DFT results

According to r²SCAN+rVV10, Cs2AgAuCl6 (I4/mmm) has a cesium electric field gradient (V$_{zz}$) of 1.94 ×10²¹ V/m², a η of the EFG at Cs of 0.00, an absolute value of the nuclear quadrupole coupling constant of cesium of 0.161 MHz, a highest Cs NQR frequency of 0.034 MHz, a silver electric field gradient (V$_{zz}$) of -13.8 ×10²¹ V/m² and a η of the EFG at Ag of 0.00.